Simulation summary

| Compound | Space group | Functional | Heat of formation [eV atom⁻¹] |
|---|---|---|---|
| Zr4RuOsSi4 | Cm | r2SCAN meta-GGA | -0.94 |
| HgI4Pb | Cm, monoclinic | optB86b-vdW | -0.41 |
| CaLaRu4Si4 | P4/mmm | r2SCAN meta-GGA | -0.86 |
| SrPd2Cu3 | P6/mmm | DFT (PBEsol) | -0.28 |
| AsS2TeY2 | P-4m2, tetragonal | r2SCAN+rVV10 | -1.76 |
| TcRh2 | R-3m | r2SCAN meta-GGA | -0.09 |
| CaPbO3 | Cmcm | r2SCAN meta-GGA | -1.93 |
| NaCl-type BiTb | - | r2SCAN+rVV10 | -1.15 |
| Li2P3Zr2 | R-3m, rhombohedral | r2SCAN meta-GGA | -1.22 |
| BeLa2O4 | P21/c, monoclinic | r2SCAN meta-GGA | -3.46 |
| AgCs2PS4 | C2, monoclinic | r2SCAN+rVV10 | -0.90 |
| Cd3NaSn | I4/mmm, tetragonal | r2SCAN meta-GGA | -0.09 |
| AgRbZn | P4/nmm, tetragonal | DFT (PBE) | 0.04 |
| Cs3O6RbTe2 | P321, trigonal | r2SCAN+rVV10 | -1.67 |
| YSBr | Pnma | r2SCAN meta-GGA | -2.26 |
| BrCsF | P4/mmm, tetragonal | rev-vdW-DF2 | -1.72 |
| Al4P8YZn4 | P-3m1, trigonal | r2SCAN meta-GGA | -0.67 |
| GaLiO4Ti | Imma, orthorhombic | r2SCAN meta-GGA | -2.65 |
| KLiO4Se | Cc, monoclinic | r2SCAN meta-GGA | -1.57 |
| Ba2B3S6Br | P-1 | HSE06 hybrid DFT | -1.24 |
| Br3LiRa | Pm-3m, cubic | r2SCAN+rVV10 | -2.16 |
| SrPH | R3m | r2SCAN meta-GGA | -0.91 |
| BaOSZn | Cmcm, orthorhombic | r2SCAN meta-GGA | -2.05 |
| NNaOTi | Pbcm, orthorhombic | r2SCAN meta-GGA | -2.06 |